According to GW (G0W0@HSE06), Cs₂SrMnBr₆ (Fm3̄m, #225) has a calculated E_gap of 6.0 eV.

At the HSE06 hybrid DFT level, NbSi₂C₃ (I4̄m2, #119) shows a calculated E_gap of 0.0 eV.